Simulation summary

InGaZnO4 in the amorphous phase, O atom (neighbours Ga at 1.81 Å (which has 4 O), In at 2.07 Å (5 O), In at 2.11 Å (5 O); 3.23 Å from the defect) at an O vacancy (charge +1; the missing O was bonded to 2 In and 1 Ga; nearest metals In at 1.9 Å, In at 2.0 Å, Ga at 2.6 Å, Ga at 2.7 Å and In at 3.5 Å) | HSE06 on r2SCAN geometries (remark: a learned potential made the glass) | atomic s spin population ρ_s in the PAW sphere: 0.004 electrons | p-orbital spin population in the atom's PAW sphere: 0.053 electrons